First-principles data

r2SCAN on HSE06 geometries run on diamond cubic Si [Fd-3m], Au on Si's site next to interstitial vanadium (V, which isn't a vacancy), charge +1, spin 1/2, about C2v symmetry, nucleus: Si with 3 Si at 2.35 to 2.39 Å, 1 V at 2.43 Å and 1 Au at 2.46 Å, 2.43 Å from the atom with the most spin, mean of 2 alike (remark: the ground state is unsure; may be spin-contaminated; the isotropic part lacks core polarization) finished: ²⁹Si a_iso = 79.2 MHz, ²⁹Si anisotropic hyperfine parameter b (with A∥ = a + 2b) = 13.5 MHz
DD-PBE0 on HSE06 geometries run on 4H-SiC, F_C–Ge_Si center, 4H polytype, charge 0, spin 1/2, on the hexagonal site of Si and the quasi-cubic site of C, about C1 symmetry, nucleus: Si with 3 C at 1.83 to 1.85 Å and 1 Si at 2.65 Å, with the most spin (remark: the isotropic part lacks core polarization) finished: ²⁹Si a_iso = -105 MHz, ²⁹Si anisotropic hyperfine parameter b (with A∥ = a + 2b) = -52.3 MHz